Simulation summary

Crystal; Space group; System; Method; Result
CsHSe; R3m; (11-20) surface, 16.8 Å thick layer; HSE06; theoretical smallest direct gap 3.692 eV
tetragonal Cu3AsS4; -; Hg replacing Cu (site 1 of 2), substituted fraction x = 1/15; HSE06; substitution energy 1.5 eV